Computed values

compound & symmetry & method & calculated smallest direct gap [eV] & expt. \\
\hline
Ti$_{2}$N$_{2}$O & Cmc2$_{1}$, orthorhombic & GGA-PBEsol & 2.184 & - \\
cubic perovskite magnesium titanate & - & GW (G0W0 from PBEsol) & 3.284 & MgTiO3 (geikielite, R-3): band gap 3.7 eV \\
GaAl$_{3}$Se$_{6}$ & Cm, monoclinic & HSE06@PBE & 1.732 & - \\
MgHgZn2O4 & Pm & RPBE & 0.214 & - \\